Simulation summary

fcc La by r2SCAN meta-GGA => density 6.25 g/cm³, cohesive energy 3.92 eV/atom, states at Fermi level 1.967 per eV per atom [observed: density = 6.166 g/cm³ (fcc); La (P63/mmc): cohesive energy = 423 kJ/mol (enthalpy of atomization)]
Hf₃ZrN(111) surface (space group Cm, No. 8) by r2SCAN+rVV10 => surface energy 2.36 J/m²
Cr₂Ta₂O₁₁ (space group R3̄m, No. 166), gap: HSE06 by the Bethe-Salpeter equation (on r2SCAN's bands) => binding energy of the lowest singlet exciton by the Bethe-Salpeter equation 1.164 eV, separation of the lowest singlet from the first that isn't dark 153 meV, height of the lowest singlet exciton above the lowest triplet 372.2 meV
LuPt(001) surface (space group Pnma, No. 62) by r2SCAN meta-GGA => work function 3.45 eV
Th2Ag (space group I4/mcm) by r2SCAN+rVV10 => density 11.50 g/cm³, energy above competing phases 20 meV/atom, cohesive energy 5.35 eV/atom, states at Fermi level 1.21 per eV per atom
TiTaN (space group P3m1, No. 156) by r2SCAN+rVV10 => energy of formation -1.32 eV per atom
Mn₃(PO₄)₂ (space group P2₁/c, No. 14) by r2SCAN+rVV10 => density 3.85 g/cm³, energy above competing phases -17 meV/atom, cohesive energy 5.45 eV/atom [observed: Mn3(PO4)2 (phase not stated): density = 3.798 g/cm³ (X-ray cell)]
Mg₃Ag₆In (space group P2₁/m, No. 11) by r2SCAN meta-GGA => net moment 0.00 μB per atom
wurtzite InSb, Sr substituting for In (Sr_In) by a hydrogen-like model (on r2SCAN+rVV10's band mass) (remark: a hydrogen-like estimate) => defect's acceptor level, above the valence-band top 0.03 eV, defect's deepest level, from the nearer band edge 0.03 eV
Rh₄Ga₃Si (space group R3, No. 146) by r2SCAN meta-GGA => spin polarisation of the current, negative for the minority spin 0.00 %, lowest plasma frequency of any direction 3.81 eV, highest plasma frequency of any direction 3.85 eV, resistivity times mean free path 14.3 10⁻¹⁶ Ω m², resistivity times mean free path, along the best axis 14.2 10⁻¹⁶ Ω m², resistivity times mean free path, along the worst axis 14.4 10⁻¹⁶ Ω m²
ThTiGe₃(112̄0) surface (space group P6₃/mmc, No. 194) by r2SCAN meta-GGA => work function 4.42 eV
Cu8In4Al4Te15S (space group P1) by r2SCAN meta-GGA => energy of formation -0.41 eV per atom
In24MoSi23O72 (space group C2) by HSE06 hybrid DFT => calculated band gap 2.14 eV
moncheite (PtTe₂) by r2SCAN+rVV10 => shear modulus 35 GPa, Young's modulus 88 GPa
P (space group C2/m), (11-1) surface by r2SCAN+rVV10 => surface energy 0.15 J/m²
CsAlO₂ (space group Fd3̄m, No. 227) by r2SCAN meta-GGA => energy of formation -2.79 eV per atom
Sc₅Ge₂ (space group C2/c, No. 15) by r2SCAN meta-GGA => energy of formation -0.64 eV per atom
Sm₃NS₃ (space group Pnma, No. 62), In in an interstitial position (Inᵢ) by the study of a defect in HSE06 (with r2SCAN's lattice and size correction) (remark: 4f levels left out) => defect's donor level by HSE06, below the conduction-band bottom 0.10 eV, defect's deepest level by HSE06, from the nearer band edge 1.07 eV
L12 Cu3Au (space group Pm-3m), (111) surface by r2SCAN meta-GGA => adsorption energy of F by r2SCAN -0.395 eV
Hf3Re (space group Immm), (011) surface by DFT (PBEsol) => surface energy 2.13 J/m²
SrCaHf2O6 (space group Imm2) by an optimally tuned hybrid with spin-orbit coupling => calculated band gap 6.50 eV
YAl₁₅As₁₆S₄₈ (space group Cm, No. 8) by HSE06 hybrid DFT => calculated band gap with spin-orbit coupling 1.80 eV
MgCd2Te3 (space group I-4m2), (116) surface by r2SCAN+rVV10 => surface energy 0.41 J/m²
Li₂AgSn₂ (space group I4₁/amd, No. 141) by r2SCAN+rVV10 => density 5.76 g/cm³, energy above competing phases -28 meV/atom, cohesive energy 2.99 eV/atom, states at Fermi level 0.22 per eV per atom